Computed values

compound & system & functional & remark & nuclear quadrupole coupling constant C_Q of ¹⁷O [MHz] \\
\hline
low-density non-crystalline InGaZnO4 (mass density 5.24 g/cm³) & O atom (bonded to 1 Ga and 2 Zn; 2.95 Å from the defect) at an O vacancy (charge +2; the missing O was bonded to 1 In, 1 Ga and 1 Zn; nearest metals Zn at 2.2 Å, Ga at 3.0 Å, Zn at 3.4 Å, In at 3.4 Å and Zn at 3.4 Å) & HSE06 on r²SCAN geometries & such values missed their lab check; a learned potential made the glass; the structure isn't a minimum in HSE06; includes a lasting rearrangement of the glass & 5.50 \\